ωB97M-V//r2SCAN+rVV10 predicts that the reaction O-Ga(NMe2)2* + H → O-Ga(NMe2)(NMeCH2)* + H2 (hydrogen abstraction by a radical; following O-H* + Ga(NMe2)3 → O-Ga(NMe2)2* + HNMe2; the grafted Ga is bonded to one O and one OH of the surface) on α-cristobalite SiO2(101) with 4.9 single silanols per nm² (1.63 nm² cell) (remark: not checked against measurements; includes a rearrangement after desorption) has a desorption energy of the gaseous product of -0.07 eV.
RPBE on PBEsol geometries gives Ta_i at the 71° mixed 1/2⟨111⟩ dislocation in Ta (space group Im3̄m, cubic) (b = 1/2⟨111⟩, line direction ⟨111⟩, slip plane (110), defect spacing of 8.5 Å along the line) (remark: the same calculation in r2SCAN missed its lab check; may not be converged with the cell's size) a binding energy to the dislocation (positive if they attract) of 3.85 eV.
HSE06 hybrid DFT predicts that Si on La's site next to Y on La's site in hexagonal La2O3 (space group P-3m1) (charge 0, spin 1/2, about Cs symmetry) (remark: this charge is never the stable one) has a net spin on all the La atoms of 0.42 electrons, a net spin on all the O atoms of 0.45 electrons, a net spin on all the Si atoms of 0.00 electrons and a net spin on all the Y atoms of 0.13 electrons.
r2SCAN meta-GGA gives Lu on Hf's site next to S on O's site in monoclinic HfO2 (space group P21/c) (charge -1, on the O site with 3 Hf at 2.04 to 2.14 Å, atom: Lu with 6 O at 2.14 to 2.33 Å and 1 S at 2.63 Å, part of the defect) a Bader charge of Lu (ground state) of 2.17 e.
r2SCAN+rVV10 gives Al₂SiO₅/GaN(0001) interface with a nearby oxygen vacancy (0.8 Å into the amorphous Al2SiO5 from interface 1, the Ga face, (0001), of GaN against Al2SiO5, total charge 0, reaction: the O vacancy + H2 → 2 H on its cations) (remark: one path at one site in one model; not checked against measurements) an energy of the transition state relative to the neutral site alone and H2 in the gas of 1.20 eV and an energy of the final state relative to the neutral site alone and H2 in the gas of 0.04 eV.
G0W0@ωB97X-D3(BJ)//ωB97X-D3(BJ) gives gaseous Rh(acac)3 (name: tris(acetylacetonato)rhodium) (remark: not checked against measurements) a binding energy of occupied level 13 (counted from the highest, with levels of like energy grouped) of 13.9 eV, a binding energy of occupied level 14 (counted from the highest, with levels of like energy grouped) of 14.0 eV, a binding energy of occupied level 15 (counted from the highest, with levels of like energy grouped) of 14.3 eV, a binding energy of occupied level 16 (counted from the highest, with levels of like energy grouped) of 14.7 eV, a binding energy of occupied level 17 (counted from the highest, with levels of like energy grouped) of 15.0 eV and a binding energy of occupied level 18 (counted from the highest, with levels of like energy grouped) of 15.9 eV.
CCSD(T)//ωB97X-D3(BJ) gives the gas-phase dissociative ionization e⁻ + Si(NMe2)2(OMe) → Si(NMe2)(OMe)⁺ + NMe2 + 2 e⁻ (remark: not checked against measurements) a thermochemical threshold energy at 0 K of 9.97 eV.
transition-state theory on HSE06-D3(BJ)//r2SCAN+rVV10 gives the reaction N-H* + AlH3(NEtMe2) → N-AlH2(NEtMe2)* + H2 (first ligand exchange) on β-Si3N4(0001) with 6.0 NH2 and 6.0 NH per nm² (1.50 nm² cell) (remark: r2SCAN+rVV10 missed its lab check on barriers) a log10 of the rate constant of crossing the barrier in s⁻¹ (from the adsorbed state, 100 °C) of 0.0, a log10 of the rate constant of crossing the barrier in s⁻¹ (from the adsorbed state, 200 °C) of 2.8, a log10 of the rate constant of crossing the barrier in s⁻¹ (from the adsorbed state, 300 °C) of 4.6 and a log10 of the rate constant of crossing the barrier in s⁻¹ (from the adsorbed state, 400 °C) of 5.8.
rev-vdW-DF2 predicts that solid Re(C7H11)(CO)3 (C7H11 has SMILES C=C(C)[CH-]C(=C)C) (hypothetical molecular crystal built by substitution into the Mn analogue's structure, P21/m, 2 f.u. per primitive cell) (remark: this method missed its lab check on differences between like compounds; probably too high, as the crystal has no thermal expansion or disorder) has a sublimation entropy at 298 K and 1 bar of 207 J/(mol K).
r2SCAN molecular dynamics gives one impact of a neutral 5 eV Cl atom on uncovered TiN(100) substrate (impinging along the normal, 0.1 Å from the highest Ti atom, its line 0.10 Å from an Ti 0.2 Å down and 0.10 Å from an N 2.2 Å down, 0 K slab, depth counted downward from the host's highest atom, negative above it) (remark: one trajectory, not a mean) a depth of the projectile (at 1.3 fs) of -3.37 Å, a depth of the projectile (at 10.8 fs) of -2.73 Å, a depth of the projectile (at 20 fs) of -2.10 Å, a depth of the projectile (at 31.2 fs) of -1.54 Å, a depth of the projectile (at 39.2 fs) of -1.61 Å and a depth of the projectile (at 57 fs) of -2.21 Å.
r2SCAN meta-GGA gives an O atom (bonded to 1 In and 3 Zn; 2.93 Å from the defect) at an O vacancy (charge +2; the missing O was bonded to 1 In and 3 Zn; nearest metals Zn at 2.0 Å, Zn at 2.1 Å, Zn at 2.5 Å, In at 2.8 Å and In at 2.9 Å) in amorphous In-Zn oxide (In:Zn = 1:2) (remark: such values missed their lab check; a learned potential made the glass; includes a lasting rearrangement of the glass) a quadrupole coupling C_Q of ¹⁷O of -2.50 MHz and a field-gradient asymmetry η of 0.53.
HSE06 hybrid DFT predicts that C substituting for Si close to the interface of SiO₂ with the polar 4H-SiC surfaces (1.7 Å deep in a-SiO₂ on Si-face 4H-SiC (0001), interface 1, 4 O neighbours) (remark: one site in one model) has a net spin moment (charge state 0) of 0.00 μB, a length of the C atom's shortest bond, to O (charge state 0) of 1.375 Å and an intrinsic atomic orbital (IAO) charge of the C atom (charge state 0) of 0.78 e.
LAK on r2SCAN geometries predicts that an H atom (neighbours Zn at 1.85 Å (which has 4 O), In at 1.87 Å (4 O), In at 2.45 Å (3 O); nearest O at 2.57 and 2.58 Å) at an O vacancy holding one H (charge -1; as H on metal; the missing O was bonded to 2 In and 1 Zn; nearest metals In at 1.7 Å, Zn at 1.8 Å, In at 2.6 Å, Zn at 2.8 Å and In at 3.0 Å) in amorphous In-Zn oxide (In:Zn = 1:5) (remark: such values missed their lab check, which had only other elements; a learned potential made the glass; it may ionize in a larger cell; metals trap two of the electrons, and in HSE06 such forms are almost never as stable as charge +1) has a quadrupole coupling C_Q of ²H of 0.048 MHz and a field-gradient asymmetry η of 0.30.
LAK with a full core hole on r2SCAN geometries predicts that an O atom (neighbours In at 2.04 Å (which has 4 O), Zn at 2.07 Å (4 O), In at 2.10 Å (6 O), In at 2.11 Å (6 O)) in amorphous In-Ga-Zn-O (In:Ga:Zn = 2:1:1) (quenched structure 7, no defects, broadening of 1 eV, energy axis shifted so the ZnO peak matches experiment) (remark: not checked against measurements; a learned potential made the glass) has a peak cross-section of the O K-edge absorption (1st of 3 peaks) of 0.75 Mb, a peak cross-section of the O K-edge absorption (2nd of 3 peaks) of 0.90 Mb and a peak cross-section of the O K-edge absorption (3rd of 3 peaks) of 0.39 Mb.
r2SCAN+rVV10//rev-vdW-DF2 gives the reaction N(CH3)3* → CH3N(CH2)CH3* + H* on Al-terminated Ni2Al3(10-11) (remark: the same calculation in rev-vdW-DF2 missed its lab check) an activation barrier from the adsorbed reactant of 1.29 eV and an energy of the transition state relative to the gas-phase reactant of 0.09 eV.
ωB97M-V on a saddle from the learned potential OrbMol-v2 predicts that the gas-phase ligand-exchange reaction VOCl₃ + Al(C₂H₅)₃ → VO(C₂H₅)Cl₂ + Al(C₂H₅)₂Cl (remark: not checked against measurements; DFT didn't confirm this saddle) has a transition-state electronic energy relative to the separated reactants (singlet path, step 2 of 2) of -53.2 kJ/mol.
B3LYP-D4/C-PCM gives the 2nd TS for Al-N cleavage with HF₂⁻(aq) as the etching species and the Al(NH₂)₂(NH₃)-NHAl(NH₂)₂(NH₃) cluster standing in for AlN (3 further explicit waters, etchant at 1 mol/L, a path on which the metal first binds the new group; at this point: Al-N breaks) a Al-N distance (bond to the leaving group) of 3.056 Å and a magnitude of the imaginary frequency of 109 cm-1.
rev-vdW-DF2 gives the reaction Rh(CH2CHCH2)(CO)2* → Rh(CH2CHCH2)(CO)* + CO* on Si-terminated MnP-type RhSi(011) (axes b < a < c) precovered with 7.6 Cl per nm² (1.58 nm² cell) (remark: this method missed its lab check on clean surfaces' barriers; the layer rearranges into a higher form than its reference, and a lower one may exist; the clean surface's value is doubtful) an energy of the transition state less that on the clean surface, both relative to the gas of 1.31 eV.
PBEsol on r2SCAN+rVV10 geometries predicts that a (001)-oriented anatase TiO₂/HfO₂ superlattice (m = 5, n = 1 alternating cation planes, relaxed to zero stress, C2, ideal anatase axes, a ≤ b) (remark: not checked against measurements) has a mean Born effective charge of Ti along a of 6.58 e, a mean Born effective charge of Ti along b of 6.58 e, a mean Born effective charge of Ti along c of 5.40 e, a mean Born effective charge of Hf along a of 5.07 e, a mean Born effective charge of Hf along b of 5.07 e and a mean Born effective charge of Hf along c of 6.12 e.
harmonic transition-state theory on r2SCAN+rVV10//rev-vdW-DF2 predicts that the Mo(acac)2* + O* → Mo(acac)* + CH₃C(O)₂CHC(CH₃)O* step on molybdenum (111) (acac: acetylacetonate) (remark: the same calculation in rev-vdW-DF2 missed its lab check on barriers) has a log10 of the forward rate constant in s⁻¹ (200 °C, per site at unit coverages) of -3.5, a log10 of the forward rate constant in s⁻¹ (300 °C, per site at unit coverages) of -0.6, a log10 of the forward rate constant in s⁻¹ (400 °C, per site at unit coverages) of 1.4 and a log10 of the backward rate constant in s⁻¹ (300 °C, per site at unit coverages) of 4.8.
r2SCAN meta-GGA predicts that the (100) surface of Ge (space group Fd-3m) (19.9 Å slab, cut between atomic planes 1.42 Å apart, reconstructed in a cell of 8.03 × 8.03 Å, for the Ge atom 1.61 Å below the outermost atom) has a Bader charge of -0.06 e and a shortest Ge-Ge distance of 2.446 Å.
r2SCAN meta-GGA gives a Zn atom (bonded to 5 O at 2.02 to 2.17 Å) in amorphous In-Ga-Zn-O (In:Ga:Zn = 2:3:1) (quenched, defect-free, sample ID 5) (remark: such values missed their lab check; a learned potential made the glass) a quadrupole coupling C_Q of ⁶⁷Zn of -8.9 MHz and a field-gradient asymmetry η of 0.73.
a mean-field microkinetic model on RPBE//rev-vdW-DF2 (worse than guessing on published processes) predicts that thermal ALD of Ni on Ni(111) from Ni(tmeda)Cl2, then chd (doses: 10 Pa for 2 s then 100 Pa for 10 s, with 5 s purges, chd: 1,3-cyclohexadiene, tmeda: tetramethylethylenediamine) (remark: this model missed its lab check; the model has no sink for the precursor's carbon, so any that stays limits growth; the precursor may be bound too weakly, as this method favours another spin; unlimited, CVD-like growth from an endless supply of gas, with solid C favoured) has a net Ni growth per cycle (400 °C) of 1.3 atoms/nm².
HSE06 on r2SCAN geometries predicts that 3C-SiC (F-43m) containing 1.5×10²¹ cm⁻³ of substitutional O_Si (3.12% of the Si sublattice) (host at its undoped r2SCAN lattice constants, regularly spaced neutral dopants with local mm2 symmetry, without spin-orbit effects) (remark: not checked against measurements) has a shift on doping of the lowest level into which the valence band edge splits (majority spin) of -0.128 eV, a spectral weight of the lowest level into which the valence band edge splits (majority spin) of 31 %, a shift on doping of the second-lowest level into which the valence band edge splits (majority spin) of 0.015 eV and a spectral weight of the second-lowest level into which the valence band edge splits (majority spin) of 57 %.